[LDA (VWN)] LiHg3 (space group P63/mmc), (0001) surface, 4.8 Å film (remark: doubtful: it includes the strain energy of another functional's geometry): surface energy = 0.66 J m-2
[MACE-MPA-0 (machine-learned potential)] (11-20) 2H-ScCuO2 surface, 8.0 Å slab: surface energy = 1.06 J m-2
[SevenNet-l3i5 (machine-learned potential)] (001) Hf2 Mg1 O5 surface (space group Cmcm), 5.2 Å slab: surface energy = 1.64 J m-2
[PBEsol] (11-20) ordered Mg0.5Zn0.5Se surface (space group R3m), 10.2 Å slab: surface energy = 0.44 J m-2
[optB88-vdW] (010) Sr2PbO4-type cadmium orthostannate surface, 15.2 Å slab: surface energy = 1.19 J m-2
[PBE] (10-10) wurtzite zinc telluride surface (space group P63mc), 7.5 Å slab: surface energy = 0.20 J m-2; vs measured: ZnTe (F-43m): surface energy 0.56 J/m² ((110) face, fracture energy, fracture experiments)
[PW91] (11-20) Pb5 S3 Se1 Te1 surface (space group R3m), 4.3 Å slab (remark: doubtful: it includes the strain energy of another functional's geometry): surface energy = 0.23 J m-2
[PET-OMat-S (machine-learned potential)] NiSi2P3 (space group Imm2), (010) surface, 11.1 Å film: surface energy = 0.79 J m-2
[r2SCAN] (110) Ge1 Pd1 Y1 surface (space group F-43m), 11.4 Å slab (remark: doubtful: it includes the strain energy of another functional's geometry): surface energy = 1.10 J m-2
[PBE] (010) Al3 Ga2 N1 P4 surface (space group Cm), 3.7 Å slab (remark: doubtful: it includes the strain energy of another functional's geometry): surface energy = 0.61 J m-2
[r2SCAN+D3(BJ)] Lu (space group P63/mmc), (0001) surface, 16.1 Å film (remark: doubtful: it includes the strain energy of another functional's geometry): surface energy = 1.46 J m-2
[rigid-ion Morse (force field)] karrooite (magnesium dititanate) (space group Cmcm), (001) surface plane, 14.8 Å slab: surface energy = 1.41 J m-2
[PBE] (11-20) ordered Cd0.5Zn0.5Te surface (space group P3m1), 4.5 Å slab: surface energy = 0.14 J m-2
[r2SCAN+SOC] (10-10) S1 Te2 Zr3 surface (space group R32), 5.5 Å slab (remark: doubtful: it includes the strain energy of another functional's geometry): surface energy = 0.96 J m-2
[PBE] (100) platinum dibismuthide surface (space group I4/mmm), 10.2 Å slab: surface energy = 0.45 J m-2
[PBE] (11-20) In1 Ti1 surface (space group P-6m2), 9.3 Å slab: surface energy = 1.00 J m-2
[MACE-MPA-0 (machine-learned potential)] (010) Ir1 O4 Pt1 surface (space group Cmmm), 6.5 Å slab: surface energy = 1.10 J m-2
[MACE-MPA-0 (machine-learned potential)] Zn2Te3O8 (space group C2/c), (001) surface, 11.5 Å film: surface energy = 0.34 J m-2
[LDA] (111) CaF2-type cobalt disilicide surface, 6.2 Å slab (remark: doubtful: it includes the strain energy of another functional's geometry): surface energy = 1.80 J m-2
[PBE] (0001) α-quartz beryllium fluoride surface (space group P3121), 10.6 Å slab: surface energy = 0.77 J m-2
[PET-MAD-S 1.6 (machine-learned potential)] (11-20) Al3 As1 P2 surface (space group P3m1), 7.8 Å slab: surface energy = 0.92 J m-2
[PBE] (100) C1 Mo1 Ti1 surface (space group I-4m2), 6.4 Å slab: surface energy = 2.11 J m-2
[PET-OMAD-S (machine-learned potential)] HfTiSi2 (space group P21/m), (010) surface, 7.4 Å film: surface energy = 2.07 J m-2
[MACE-MPA-0+D3(BJ) (machine-learned potential)] (100) titania-II surface, 9.0 Å slab: surface energy = 1.48 J m-2; vs measured: TiO2 (rutile, P42/mnm): mean surface energy 2.2 J/m² (calorimetry)
[PBE] (10-10) gallium trifluoride surface (space group R-3c), 4.3 Å slab (remark: doubtful: it includes the strain energy of another functional's geometry): surface energy = 0.35 J m-2
[PBEsol] (110) Cd1 Na2 Pb1 surface (space group F-43m), 10.6 Å slab (remark: doubtful: it includes the strain energy of another functional's geometry): surface energy = 0.39 J m-2
[PBE] PtPd2 (space group I4/mmm), (001) surface, 5.9 Å film: surface energy = 1.58 J m-2
[r2SCAN] Rb2ClI (space group P4/mmm), (110) surface, 11.7 Å film: surface energy = 0.15 J m-2
[LDA] (11-20) Co1 Ni1 Si4 surface (space group R-3m), 3.7 Å slab: surface energy = 1.83 J m-2
[PET-OMAD-S (machine-learned potential)] (100) ordered Sc0.8Al0.2N surface (space group C2/m), 4.5 Å slab: surface energy = 3.49 J m-2
[PBE+D3] (010) Ge2 N4 Sn1 surface (space group P21/m), 8.1 Å slab (remark: doubtful: it includes the strain energy of another functional's geometry): surface energy = 1.77 J m-2
[r2SCAN] (11-20) Al3 Ga1 N3 P1 surface (space group P3m1), 6.6 Å slab (remark: doubtful: it includes the strain energy of another functional's geometry): surface energy = 1.02 J m-2